crystal, symmetry, case, functional, density of states within about 0.2 eV of the Fermi level [states/eV per atom]
ZrN, P63/mmc, "(10-10) surface, 11.0 Å film", rVV10, 0.402